Simulation summary

DFT (r2SCAN) gives NiPdB [Fdd2] a shear modulus G of 62.2 GPa, a Young's modulus E of 170 GPa, a Poisson's ratio σ of 0.37, a theoretical density of 9.02 g/cm^3, a bulk modulus −V(∂P/∂V) of 211 GPa and a universal elastic anisotropy (AU) of 1.2.
DFT (r2SCAN) gives Ca2IrO4 [Pbca] a shear modulus G of 43.9 GPa, a Young's modulus E of 120 GPa, a Poisson's ratio σ of 0.36, a theoretical density of 6.33 g/cm^3, a bulk modulus −V(∂P/∂V) of 138 GPa and a universal elastic anisotropy (AU) of 3.8.
DFT (r2SCAN) gives TaW7 [Im-3m] a shear modulus G of 144 GPa, a Young's modulus E of 375 GPa, a Poisson's ratio σ of 0.30, a theoretical density of 18.9 g/cm^3, a bulk modulus −V(∂P/∂V) of 309 GPa and a universal elastic anisotropy (AU) of 0.06.
DFT (r2SCAN) predicts that CuZn2GaS4 [I-42m] has a shear modulus G of 37.4 GPa, a Young's modulus E of 97.3 GPa, a Poisson's ratio σ of 0.30, a theoretical density of 4.27 g/cm^3, a bulk modulus −V(∂P/∂V) of 81.9 GPa and a universal elastic anisotropy (AU) of 0.85.
DFT (r2SCAN) predicts that ZnMnTiS4 [Imma] has a shear modulus G of 32.1 GPa, a Young's modulus E of 84.9 GPa, a Poisson's ratio σ of 0.32, a theoretical density of 3.72 g/cm^3, a bulk modulus −V(∂P/∂V) of 79.6 GPa and a universal elastic anisotropy (AU) of 0.72.
DFT (r2SCAN) gives Y8PSe3S4 [R-3m] a shear modulus G of 48.6 GPa, a Young's modulus E of 124 GPa, a Poisson's ratio σ of 0.27, a theoretical density of 5.13 g/cm^3, a bulk modulus −V(∂P/∂V) of 89.6 GPa and a universal elastic anisotropy (AU) of 1.7.
r2SCAN+U predicts that dichromium pentoxide [P212121] has a shear modulus G of 35.4 GPa, a Young's modulus E of 84.6 GPa, a Poisson's ratio σ of 0.20, a theoretical density of 3.17 g/cm^3, a bulk modulus −V(∂P/∂V) of 45.3 GPa and a universal elastic anisotropy (AU) of 2.3.
DFT (r2SCAN) gives Ba2SrIn2O6 [I4/mmm] a shear modulus G of 46.8 GPa, a Young's modulus E of 122 GPa, a Poisson's ratio σ of 0.30, a theoretical density of 6.26 g/cm^3, a bulk modulus −V(∂P/∂V) of 103 GPa and a universal elastic anisotropy (AU) of 0.68.
DFT (r2SCAN) predicts that VNi9Sb2 [P4/mmm] has a shear modulus G of 81.7 GPa, a Young's modulus E of 215 GPa, a Poisson's ratio σ of 0.32, a theoretical density of 9.46 g/cm^3, a bulk modulus −V(∂P/∂V) of 197 GPa and a universal elastic anisotropy (AU) of 0.19.
r2SCAN+rVV10 gives La6YTe8 [Fm-3m] a shear modulus G of 26.1 GPa, a Young's modulus E of 67.0 GPa, a Poisson's ratio σ of 0.28, a theoretical density of 6.08 g/cm^3, a bulk modulus −V(∂P/∂V) of 51.6 GPa and a universal elastic anisotropy (AU) of 3.1.
DFT (r2SCAN) gives CaO3 [Aea2] a shear modulus G of 29.0 GPa, a Young's modulus E of 77.8 GPa, a Poisson's ratio σ of 0.34, a theoretical density of 3.03 g/cm^3, a bulk modulus −V(∂P/∂V) of 79.3 GPa and a universal elastic anisotropy (AU) of 0.88.
DFT (r2SCAN) gives Sc3Se2S2 [C2/m] a shear modulus G of 44.2 GPa, a Young's modulus E of 107 GPa, a Poisson's ratio σ of 0.22, a theoretical density of 3.89 g/cm^3, a bulk modulus −V(∂P/∂V) of 62.1 GPa and a universal elastic anisotropy (AU) of 0.35.